Simulation summary

| formula | system | theory | remark | energy required for desorption of the etch product [eV] |
|---|---|---|---|---|
| NiCl2(10-14) | reaction Ni(CH3CN)* + 2 Cl* → Ni vacancy + NiCl2(CH3CN)(g) at a top Ni atom (originally bonded to 5 Cl), 1.44 nm² surface cell | r²SCAN+rVV10 | not checked against measurements | 3.31 |